1. NiAl (Pm3̄m), Mn_Al–C_Ni pair with C off-center, CsCl type structure, 108-site supercell, 1.90 Å apart, on lattice sites 2.48 Å apart, sharing 3 host neighbours, C beside 1 Ni and 3 Al: DFT-r2SCAN shortest carbon-nickel distance 1.92 Å, off-centre shift of carbon relative to its lattice site 1.18 Å